DFT results

With r2SCAN, we obtain for the La-Sn compound LaSn [Pnma, #62] a formation enthalpy of -0.9 eV per atom.

With r2SCAN, we obtain for iridium vanadium oxide (IrVO<sub>4</sub>) [Cmmm, #65] a bulk modulus B of 271 GPa.

Calculations on Mg4ZnO5 [I4/m] with HSE06 (remark: or more) yield a minimum vertical separation between the two lowest conduction bands near the CBM (HSE06) of 3 eV and a minimum direct CB1–CB2 splitting near the CBM (HSE06, up to 5 eV) of 5.00 eV.

Calculations on Lu2Zr5O13 [I-4m2] with r2SCAN+rVV10 yield a formation enthalpy of -3.8 eV per atom.